## CuNi₅Se₈ (F4̄3m, no. 216)
r²SCAN results
lattice parameter a: 9.989 angstrom

## TaMoS₂Se₂ (P2/m, no. 10)
rVV10 results
remark: without LO-TO splitting
highest phonon wavenumber at q = 0 (without LO–TO splitting): 368 cm⁻¹